formula  symmetry  functional  theoretical least direct gap [eV]  experiment
Li$_6$GeS  I4$_1$/amd  HSE06  1.79  -
rock-salt AgCl  -  HSE06  4.61  smallest direct gap = 5.15 eV (single crystal, direct transition at zone centre)